First-principles data

With PBEsol, we obtain for the RuMo2V3 (101) surface [P4/mmm, tetragonal] (11.4 Å thick) a γ_surf of 3.29 J/m².
Calculations on Zn3SSeTe [Imm2, orthorhombic] with MACE-MPA-0 (machine-learned potential) yield a formation enthalpy of -0.63 eV/atom.
Calculations on a (100) film of LaCoPO (about 10 Å thick, with Lu for the outermost La) with HSE06 (remark: doubtful) yield an average DOS within approximately ±0.2 eV of the Fermi level of 0.175 states/eV per atom.
With r²SCAN, we obtain for neutral Va_{C} in NbTi5CN5 [P3m1, trigonal] (48-atom supercell, elemental reference states) an energy of formation of 1.43 eV.
Calculations on neutral Va_{Sb} in AgNa2SbCl6 [R3, rhombohedral] (40 atoms/cell) with HSE06 yield a computed widest gap in the density of states around EF of 2.952 eV and a computed E_LUMO − E_HOMO of 0.000 eV.
Calculations on Sb_{P} (site 6 of 7) in ordered In0.625Al0.375P0.875As0.125 [R3m, rhombohedral] (1/28 substitution) with r²SCAN yield a computed widest gap in the density of states around EF of 0.976 eV and a computed E_LUMO − E_HOMO of 0.976 eV.
With HSE06, we obtain for Al4CO4 [Cmc21] a computed widest gap in the density of states around EF of 5.151 eV and a computed E_LUMO − E_HOMO of 5.151 eV.
Calculations on neutral Si_{i} in neptunium disilicide [C2/c, monoclinic] (24-site supercell, μ_Si at the Si-rich limit) with PET-OMat-S (machine-learned potential) yield an energy of formation of 2.18 eV.